* Sc2Mn3Fe in R-3m: PBEsol vt (polycrystal) 2.746 km s⁻¹, ΘD (elastic) 388.2 K
* Zr2VIn3 in R-3m: PBEsol vt (polycrystal) 2.923 km s⁻¹, ΘD (elastic) 354.8 K
* Fe6Ga3AlV2 in Immm: MACE-MPA-0 (machine-learned potential) vt (polycrystal) 3.476 km s⁻¹, ΘD (elastic) 503.4 K
* Zr2Cu4SiGe3 in Amm2: MACE-MPA-0 (machine-learned potential) vt (polycrystal) 2.666 km s⁻¹, ΘD (elastic) 358.5 K